Simulation summary

Ba3SrNb2O9 [P-3m1], +3% uniaxial strain along [11-20], other dimensions held | MACE-MPA-0 (machine-learned potential) | energy relative to the unstrained cell: 7.318 meV/atom | uniaxial stress, positive in tension: 4.585 GPa
In₂Ga₃As₄P [I4̄m2, no. 119] | HSE06 hybrid DFT | calculated band gap: 0.98 eV
Hf₃Ru₂Cu [P4/mmm, no. 123] | r2SCAN meta-GGA | density of states within about 0.2 eV of the Fermi level: 0.488 states/eV per atom
LuCo₂BGe [I4mm, no. 107] | MACE-MPA-0 (machine-learned potential) | volume: 13.0 Å³ per atom
LuCaPO [R3̄m, no. 166] | r2SCAN meta-GGA | electron effective mass: 1.62 electron masses
magnesium telluromolybdate (MgMoTeO₆) [P312, no. 149], on the lattice of MgMnTeO6 | r2SCAN meta-GGA (remark: without LO-TO splitting) | highest zone-center phonon: 768 cm⁻¹
CuAuSn [I4/mmm, no. 139], +0.5% biaxial strain in the (001) plane | HSE06 hybrid DFT | lowest optical phonon at the zone centre (negative if imaginary): 45.69 cm⁻¹
TaV₂Si₆ [C222, no. 21] | MACE-MPA-0 (machine-learned potential) | lowest optical phonon at the zone centre (negative if imaginary): 153.0 cm⁻¹
β-MoB [Cmcm], +0.8% biaxial strain in the (001) plane | MACE-MPA-0 (machine-learned potential) | energy relative to the unstrained cell: 2.830 meV/atom | mean in-plane stress, positive in tension: 5.361 GPa
Y₂PtCuAl₄ [Amm2, no. 38], on the lattice of Sc2PtCuAl4 | TM | density of states within about 0.2 eV of the Fermi level: 0.269 states/eV per atom
ZnSb₂ [I4₁22, no. 98], on the lattice of CdSb2 | HSE06 hybrid DFT | density of states within about 0.2 eV of the Fermi level: 0.119 states/eV per atom
HfZrMoTe₆ [P3m1, no. 156] | rVV10 (remark: without LO-TO splitting) | highest zone-center phonon: 220 cm⁻¹
Ti₂HfRh₃ [P4/mmm, no. 123] | DFT (PBEsol) (remark: without LO-TO splitting) | highest zone-center phonon: 268 cm⁻¹
Cs2SrSnCl6 [Fm-3m] | DFT (PBEsol) | formation energy: -1.91 eV per atom
BeAg₂GeS₄ [I4̄, no. 82] | HSE06 hybrid DFT (remark: doubtful: it includes the strain energy of another functional's geometry) | formation energy: -0.54 eV per atom
ZrTaNiSi₃ [Amm2, no. 38] | DFT (PBEsol) | bulk modulus: 155 GPa